Computed values

According to HSE06, orthorhombic RbGdMnS3 [Cmcm, no. 63] has a calculated least direct gap of 3.12 eV.
According to r2SCAN+rVV10, triclinic C10H12N2O2S [P-1, no. 2] has a calculated least direct gap of 3.53 eV.
According to HSE06, Ba3YIrO6 [R-3c] has a calculated least direct gap of 3.43 eV, a calculated band gap with spin-orbit coupling of 3.19 eV and a calculated least direct gap with spin-orbit coupling of 3.26 eV.
According to HSE06, triclinic K4PtP2S8 [P-1, no. 2] has a calculated least direct gap of 3.21 eV, a calculated band gap with spin-orbit coupling of 3.17 eV and a calculated least direct gap with spin-orbit coupling of 3.17 eV.
According to r2SCAN, orthorhombic In2TeO6 [Pnnm, no. 58] has a calculated least direct gap of 2.36 eV and a calculated band gap with spin-orbit coupling of 2.36 eV.
At the HSE06 level, cubic Rb2GeVF6 [Fm-3m, no. 225] shows a calculated least direct gap of 3.61 eV.
According to r2SCAN+rVV10, monoclinic Cs2In2Bi2O [C2/m, no. 12] has a calculated least direct gap of 0.69 eV and a calculated band gap with spin-orbit coupling of 0.22 eV.
At the HSE06 level, Ba3(SeO3)2Br2 [C2/c] shows a calculated least direct gap of 5.58 eV and a calculated band gap with spin-orbit coupling of 5.56 eV.
According to HSE06, orthorhombic Li5AsS4Br2 [Amm2, no. 38] has a calculated least direct gap of 3.31 eV and a calculated band gap with spin-orbit coupling of 3.22 eV.
At the HSE06 level, triclinic C27H29NO6S [P1, no. 1] shows a calculated least direct gap of 4.42 eV and a calculated band gap with spin-orbit coupling of 4.39 eV.
According to HSE06, RbErZnS3 [Cmcm] (remark: 4f levels left out) has a calculated least direct gap of 3.75 eV.
According to HSE06, HoPSe4 [P-1] (remark: 4f levels left out) has a calculated least direct gap of 2.04 eV.
According to HSE06, monoclinic KTl2YCl6 [P21/c, no. 14] has a calculated least direct gap of 5.29 eV, a calculated band gap with spin-orbit coupling of 4.94 eV and a calculated least direct gap with spin-orbit coupling of 4.94 eV.
According to r2SCAN+U+rVV10, triclinic MgCoCl4·8H2O [P-1, no. 2] has a calculated least direct gap of 3.75 eV.
According to HSE06, La5V3O7Se6 [Pmmn] has a calculated least direct gap of 0.63 eV.
At the HSE06 level, monoclinic Gd4VO4Se4 [C2/m, no. 12] shows a calculated least direct gap of 1.88 eV.
According to HSE06, monoclinic BaTiSi2O7 [C2, no. 5] has a calculated least direct gap of 4.37 eV and a calculated band gap with spin-orbit coupling of 4.26 eV.
According to HSE06, orthorhombic Sr2ZnBiAs [Cmc21, no. 36] has a calculated least direct gap of 0.86 eV, a calculated band gap with spin-orbit coupling of 0.33 eV and a calculated least direct gap with spin-orbit coupling of 0.62 eV.
At the r2SCAN level, CaEuReH6 [F-43m] shows a calculated least direct gap of 0.11 eV and a calculated band gap with spin-orbit coupling of 0.00 eV.
At the HSE06 level, ScPaVO6 [C2] shows a calculated least direct gap of 2.84 eV and a calculated band gap with spin-orbit coupling of 2.83 eV.
According to r2SCAN+rVV10, tetragonal Rb2MnSiTe4 [I-42m, no. 121] has a calculated least direct gap of 1.52 eV and a calculated band gap with spin-orbit coupling of 1.24 eV.
According to HSE06, Li4MnSiO6 [C2] has a calculated least direct gap of 4.42 eV.
At the r2SCAN level, 87R-SiC [R3m, no. 160] shows a calculated least direct gap of 3.52 eV. As measured, SiC (3C, F-43m) has a smallest direct gap of 6.0 eV (298 K).
At the r2SCAN+rVV10 level, monoclinic CsTl2NbBr8 [P2/m, no. 10] shows a calculated least direct gap of 0.80 eV and a calculated band gap with spin-orbit coupling of 0.77 eV.